First-principles data

Q: What does transition-state theory on RPBE with PBEsol's prefactor give for a single hafnium atom on the (10-10) face of ruthenium (remark: the same calculation in r2SCAN+rVV10 missed its lab check on barriers; the program warned about an electronic state; the slab's magnetism may be an artefact)?
A: The surface-diffusion hop rate per path, second-lowest-barrier direction, 25 °C is 3.4e-08 s⁻¹, the surface-diffusion hop rate per path, second-lowest-barrier direction, 100 °C is 0.00029 s⁻¹, the surface-diffusion hop rate per path, second-lowest-barrier direction, 250 °C is 8.5 s⁻¹ and the surface-diffusion hop rate per path, second-lowest-barrier direction, 400 °C is 2500 s⁻¹.

Q: What does transition-state theory on RPBE with r²SCAN+rVV10's prefactor give for a single tantalum atom on the (211) face of molybdenum (remark: the same calculation in r2SCAN+rVV10 missed its lab check on barriers)?
A: The surface-diffusion hop rate per path, second-lowest-barrier direction, 25 °C is 1.9e-31 s⁻¹, the surface-diffusion hop rate per path, second-lowest-barrier direction, 100 °C is 8.7e-23 s⁻¹, the surface-diffusion hop rate per path, second-lowest-barrier direction, 250 °C is 6.3e-13 s⁻¹ and the surface-diffusion hop rate per path, second-lowest-barrier direction, 400 °C is 1.9e-07 s⁻¹.

Q: What does transition-state theory on r²SCAN+rVV10 give for a lone aluminum adatom on the bare (-111) facet of monoclinic-phase ZrO2 (remark: this method missed its lab check on barriers)?
A: The surface-diffusion hop rate per path, second-lowest-barrier direction, 25 °C is 2.2e-05 s⁻¹, the surface-diffusion hop rate per path, second-lowest-barrier direction, 100 °C is 0.081 s⁻¹, the surface-diffusion hop rate per path, second-lowest-barrier direction, 250 °C is 940 s⁻¹ and the surface-diffusion hop rate per path, second-lowest-barrier direction, 400 °C is 170000 s⁻¹.

Q: What does transition-state theory on RPBE with r²SCAN+rVV10's prefactor give for an isolated Ti adatom on the bare NiAl(110) surface (remark: the same calculation in r2SCAN+rVV10 missed its lab check on barriers)?
A: The surface-diffusion hop rate per path, second-lowest-barrier direction, 25 °C is 320 s⁻¹, the surface-diffusion hop rate per path, second-lowest-barrier direction, 100 °C is 32000 s⁻¹, the surface-diffusion hop rate per path, second-lowest-barrier direction, 250 °C is 6.2e+06 s⁻¹ and the surface-diffusion hop rate per path, second-lowest-barrier direction, 400 °C is 1.2e+08 s⁻¹.